DFT results

- NbRu (R-3m): PBE+SOC formation energy per atom 0.08 eV atom⁻¹
- Sn$_2$PbSi$_5$ (Cmm2): rSCAN (remark: doubtful: it includes the strain energy of another functional's geometry) formation energy per atom 0.25 eV atom⁻¹